Calculated properties

Within r²SCAN, Cl migration by the interstitial mechanism in WC [P-6m2] (at rest Cl takes a site of C and pushes that atom out, at the highest saddle for diffusion in three dimensions, Cl next to 4 C and 4 W) is found to have a shortest Cl-C interatomic distance of 2.08 Å, a shortest Cl-W interatomic distance of 2.08 Å and a shortest distance from Cl to any C site of the undistorted host lattice of 1.64 Å.